DFT results

r2SCAN meta-GGA predicts that orthorhombic BaPdAs2 (barium palladium arsenide) in Cmcm has an E_form of -0.9 eV/atom. As measured, PbPdF4 (I4/mcm) has a density of 6.92 g/cm³ (KBrF4 type, X-ray). r2SCAN meta-GGA predicts that tetragonal PbPdF4 (lead palladium fluoride) in I4/mcm has a ρ of 6.90 g/cc, an energy above the convex hull of competing phases of -4 meV atom⁻¹ and a cohesive energy of the solid of 3.73 eV/atom. DFT (PBE) predicts that monoclinic Pd-Sn compound Pd5Sn3 in C2/c has an E_form of -0.5 eV/atom. PBEsol+DMFT at 600 K with a fixed double counting gives orthorhombic Fe3NiAs4 (iron nickel arsenide) in Pmc21 (double counting: fixed, kelvin: 600) a share of the density of states projected onto magnetic ions at the poorer gap edge in dynamical mean-field theory (0 if there is no gap or a wide band sets it) of 0.0 %. a study of an altermagnet's splitting in HSE06 (with r2SCAN+U+rVV10's k-mesh correction) gives orthorhombic Co2CrBr6 (cobalt chromium bromide) in Pnnm an average altermagnetic spin splitting (HSE06) of 0.128 eV. HSE06 hybrid DFT gives tetragonal GeCl2 in P42/mnm a calculated smallest valence-to-conduction band separation at the same k-point of 3.05 eV. r2SCAN meta-GGA gives RbMgBr3 in P4/mbm a net magnetic moment μ of 0.0 Bohr magnetons per atom. r2SCAN meta-GGA predicts that MnNiH in P4/mmm has a largest local moment of 3.28 μB, a μ_0M of 0.00 T, a magnitude of the spin polarization at the Fermi level of 0.0 % and a lowest energy among non-FM spin configurations, referenced to FM of -31.5 meV per magnetic atom. r2SCANh predicts that monoclinic La5Lu3Hf8O28 (lanthanum lutetium hafnium oxide) in C2 has a calculated electronic band gap E_g with SOC included of 5.30 eV, a ρ of 8.50 g/cc and an energy above the convex hull of competing phases of 30 meV atom⁻¹. r2SCAN+rVV10 predicts that Rb2VCl4F2 in C2/m has a net magnetic moment μ of 0.0 Bohr magnetons per atom. r2SCAN+rVV10 gives Na2GeB6Bi in P-3m1 a ρ of 4.29 g/cc, an energy above the convex hull of competing phases of 154 meV atom⁻¹, a cohesive energy of the solid of 4.68 eV/atom and a N(E_F) of 0.20 per eV per atom. DFT (PBEsol) predicts that rhombohedral La-Sm-Mg-Cu compound La13Sm3Mg4Cu4 in R3m has a ρ of 6.15 g/cc and a N(E_F) of 1.17 per eV per atom. r2SCAN+U gives rhombohedral KV2Br6 (potassium vanadium bromide) in R3 a volume of 29 Å³ per atom. r2SCAN+rVV10 predicts that monoclinic TlScF4 (thallium scandium fluoride) in C2/c has an E_form of -3.5 eV/atom. r2SCAN meta-GGA predicts that orthorhombic Dy2TeS2 in Immm has a ρ of 5.70 g/cc and an energy above the convex hull of competing phases of -2 meV atom⁻¹. r2SCAN meta-GGA gives cubic CsAuCl2 (cesium gold chloride) in Pa-3 a modulus of rigidity (G) of 2 GPa and an elastic modulus of 5 GPa. r2SCAN meta-GGA gives BaTh2P2 in I4/mmm a ρ of 6.86 g/cc, an energy above the convex hull of competing phases of 131 meV atom⁻¹, a cohesive energy of the solid of 5.40 eV/atom and a N(E_F) of 0.84 per eV per atom. r2SCAN+U+rVV10 predicts that K2Fe4O7 in P-31m has an E_form of -1.8 eV/atom. r2SCAN meta-GGA predicts that NaTbO2 in C2/m (remark: 4f levels left out) has a calculated bandgap of 4.9 eV. Experimentally, MnO (Fm-3m) has an ordered moment of 4.58 μB (for Mn). r2SCAN+rVV10 predicts that rock-salt MnO in Fm-3m has a largest local moment of 4.16 μB, a μ_0M of 0.00 T and a lowest energy among non-FM spin configurations, referenced to FM of -123 meV per magnetic atom. As measured, Co2S3 (phase not stated) has a density of 4.8 g/cm³ (cubic crystals). r2SCAN meta-GGA gives Co2S3 in C2/m a ρ of 4.67 g/cc, an energy above the convex hull of competing phases of 138 meV atom⁻¹, a cohesive energy of the solid of 4.04 eV/atom and a N(E_F) of 0.31 per eV per atom. PBE linear response gives VMnNi2Sb2 in P-4m2 (transition: Curie) a Weiss constant θ from linear-response J_ij of 554 K and a linear-response magnon bandwidth W of 403 meV. r2SCAN meta-GGA gives tetragonal Ti5CrSb2 (titanium chromium antimonide) in I4/mcm a net magnetic moment μ of 0.0 Bohr magnetons per atom. DFT (PBE) gives Er7Ni2Te2 in Imm2 an E_form of -0.7 eV/atom.